Calculated properties

crystal  space group  method  remark  decomposition energy for release of solid S [eV per S atom]
NaCuHfS$_{3}$  #63  r2SCAN  the crystal is unstable  0.92